Computed values

At the r²SCAN+SOC level, P substituting for Ge (site 1 of 3) in Ti5Pt3Ni2Ge5 [C2] (1 in 10) (remark: doubtful: it includes the strain energy of another functional's geometry) shows a substitution energy of 0.11 eV. According to r²SCAN, a Hg atom occupying an In lattice site (site 1 of 2) in Cu2ZnIn2S5 [No. 1] (1 in every 8 substituted) has a substitution energy of 1.59 eV. At the r²SCAN level, Ge substituting for Sb in SbFeO2F2 [C2/c] (1 in 6) shows a substitution energy of 1.00 eV. According to PET-MAD-S 1.6 (machine-learned potential), As substituting for S (site 2 of 2) in Mo4S2SeTe5 [P3m1] (1 in 6) (remark: doubtful: it includes the strain energy of another functional's geometry) has a substitution energy of 1.08 eV. According to rev-vdW-DF2, As substituting for S (next to 2 Ca and 4 Sn) in CaSn3S4 [Cmmm] (1 in 16) (remark: doubtful: it includes the strain energy of another functional's geometry) has a substitution energy of 1.80 eV. At the MS-B86bl level, a Co atom occupying a Cr lattice site in Tl2Cr2PbO8 [No. 166] (1 in every 4 substituted) (remark: doubtful: it includes the strain energy of another functional's geometry) shows a substitution energy of 5.43 eV. According to r²SCAN+D3(BJ)-ATM, a F atom occupying an O lattice site (site 3 of 3) in Sc6O5 [No. 12] (1 in every 15 substituted) (remark: doubtful: it includes the strain energy of another functional's geometry) has a substitution energy of 2.21 eV. At the HSE level, a Ge atom occupying a Se lattice site in stannite copper zinc tin selenide (1 in every 16 substituted) (remark: doubtful: it includes the strain energy of another functional's geometry) shows a substitution energy of 2.83 eV.